Simulation summary

Compound & Space group & Case & Method & Remark & Calculated band-gap energy [eV] \\
\hline
monoclinic Ge$_6$SSe$_2$Te$_3$ & No. 12 & - & GGA-PBEsol & doubtful: the gap is so narrow that the bands may be crossed or inverted & 0.08 \\
tetragonal CaLaC$_{12}$ & No. 123 & - & LDA & - & 0.00 \\
monoclinic W$_3$MoSe$_4$Te$_4$ & No. 6 & under uniaxial strain of -1.2% in the [100] direction & HSE06@PBE & - & 1.30 \\
tetragonal Sn$_2$GeSiO$_8$ & No. 82 & - & HSE06@PBE & - & 3.40 \\